Calculations on Ca5MnS6 (C2/m) with r²SCAN yield a hole effective mass at 12° from the a axis of 5.0 m_0, a mh* along b of 8.1 m_0 and a hole effective mass at 12° from the normal to the ab plane of 14 m_0.